DFT results

WC run on Ta3N5 [Cmcm], +1% biaxial strain in the (100) plane finished: hole mass (harmonic mean over directions) = 0.526 m_e
DFT-r2SCAN run on rhombohedral Sn2Cd2MgTe5 [R-3m, no. 166] finished: bulk modulus = 49 GPa
DFT-r2SCAN run on Nb2Ni [Fmmm], Fmmm order finished: density of states within about 0.4 eV of the Fermi level = 0.834 states/eV per atom
SevenNet-l3i5 (machine-learned potential) run on cubic Ta3Zr [Fm-3m, no. 225] finished: elastic constant C11 = 168.3 GPa, elastic constant C12 = 154.4 GPa, elastic constant C44 = -21.21 GPa
HISS run on tetragonal Ru6Nb2Ta3Ni [P4mm, no. 99] finished: volume = 15.0 Å³/atom
PET-MAD-S 1.6+D3(BJ) (machine-learned potential) run on monoclinic ordered ZrS1.5Se0.5 [C2/m, no. 12] finished: lowest optical phonon at the zone centre (negative if imaginary) = 52.88 cm⁻¹
DFT-PBEsol run on Pb2Hg6Se4Te3S [Fmm2] finished: formation energy = -0.17 eV/atom
DFT-PBEsol run on V2MoC2 [Cmc21], on the lattice of V2CrC2 finished: density of states within about 0.2 eV of the Fermi level = 0.543 states/eV per atom
PBEsol+D3 run on tetragonal Al2CuO4 [P-42m, no. 111] finished: density of states within about 0.2 eV of the Fermi level = 0.510 states/eV per atom, spin polarisation near the Fermi level = -99.73 %, largest spin moment on one atom = 0.593 μB
BLYP+D3 run on tetragonal MgK2GeS4 [I-42m, no. 121] finished: formation energy = -1.40 eV/atom
r²SCAN+D4 run on monoclinic C7H7NO2S4 [P21/c, no. 14], under 1 GPa pressure (remark: doubtful) finished: hole mass (harmonic mean over directions) = 4.621 m_e
DFT-PBEsol run on trigonal BeHgMgS3 [P3m1, no. 156] (remark: doubtful) finished: mean electronic relative permittivity = 6.185, long-wavelength refractive index (mean over directions) = 2.487
PET-OMAD-S (machine-learned potential) run on orthorhombic Sn2PbMgTe4 [Imma, no. 74], Imma ordered phase, 62% dissimilar pairs finished: bulk modulus = 43 GPa
MACE-MPA-0 (machine-learned potential) run on tetragonal Ni2PtFeMn2 [P4mm, no. 99] finished: volume = 13.1 Å³/atom
BEEF-vdW run on Ru2Al3 [I4/mmm], at 2.5 GPa finished: density of states within about 0.2 eV of the Fermi level = 0.258 states/eV per atom
WC run on monoclinic ZnBe2Se3 [Cc, no. 9] finished: theoretical band gap = 2.70 eV
HISS run on orthorhombic Ni4NbHf2Ge4 [Immm, no. 71] finished: theoretical band gap = 0.00 eV
DFT-r2SCAN run on tetragonal Ti2BaCaO6 [P4mm, no. 99], in the unit cell of CaPbTi2O6 finished: theoretical band gap = 2.14 eV
DFT-PBEsol run on rhombohedral Ge7Si6C [R3m, no. 160] finished: formation energy = 0.18 eV/atom
DFT-r2SCAN run on Ni5CuSb2 [R-3m] finished: density of states within about 0.2 eV of the Fermi level = 0.541 states/eV per atom
DFT-r2SCAN run on Sc3GeN [Pm-3m], at 6 GPa finished: lattice constant a = 4.283 Å, density = 4.681 g/cm³, mean distance to the nearest neighbour = 2.319 Å, shortest distance from Sc to its first shell of neighbours = 2.142 Å, longest distance from Sc to its first shell of neighbours = 2.142 Å, change in volume = -4.383 %
MACE-MPA-0 (machine-learned potential) run on tetragonal Rh4HfLa2Ge3 [P-4m2, no. 115], -1% (100) biaxial strain finished: volume = 19.4 Å³/atom
DFT-HSE06 run on cubic NiSeS [P213, no. 198] finished: theoretical band gap = 0.00 eV
TM run on wurtzite AlN, shear strain of +4.5% between the [1-100] and [11-20] directions finished: theoretical band gap = 4.27 eV; vs experiment: unstrained AlN (P63mc): band gap = 6.1 eV